DFT (r2SCAN) gives BaSr11Al4O16F4 (P422) (remark: signs depend on the cell's orientation) a piezoelectric stress coefficient (e14) of 0.04 C/m². r²SCAN+rVV10 predicts that IrSF (R3m) (at 300 kelvin) has a frequency below which heat is carried in 100 nm grains (50%) of 80 cm-1 and a frequency below which heat is carried in 100 nm grains (90%) of 138 cm-1. HSE06+SOC predicts that hole transport in Sr3Si2P4 (C2/c) has a Seebeck coefficient at 300 K (doping 1e+18 per cm³) of 596 μV/K, a Seebeck coefficient at 300 K (doping 1e+19 per cm³) of 398 μV/K, a Seebeck coefficient at 300 K (doping 1e+20 per cm³) of 205 μV/K and a Seebeck coefficient at 300 K (doping 1e+21 per cm³) of 45 μV/K. DFT-PBEsol gives Ca4Pd5P5 (Cmcm) a plasma energy of 3.1 eV, a root mean square Fermi speed of 0.44 ×10⁶ m/s, a states of both spins at Fermi level of 0.33 per eV per atom, an electron phonon coupling lambda of 0.39, a transport electron phonon coupling of 0.39 and a phonon energy below which half of the transport coupling lies of 17 meV. r²SCAN+rVV10 predicts that MgBr2 (P-3m1) (at 300 kelvin) has a median speed (heat carriers along the best direction) of 1.8 km/s and a median lifetime (heat carriers along the best direction) of 7.9 ps. DFT (r2SCAN) gives Cu3PS4 (I-42m) a percent change of axes for 1 percent of volume (a) of 0.34 and a percent change of axes for 1 percent of volume (c) of 0.32. DFT (r2SCAN) predicts that TbAsO4 (I41/amd) has a nearest neighbours (As–O) of 1.69 Å and a nearest neighbours (Tb–O) of 2.31 Å. DFT (r2SCAN) predicts that AcGaIrO6 (P312) (remark: has imaginary modes; without LO-TO splitting) has a highest zone-center phonon frequency of 736 cm⁻¹.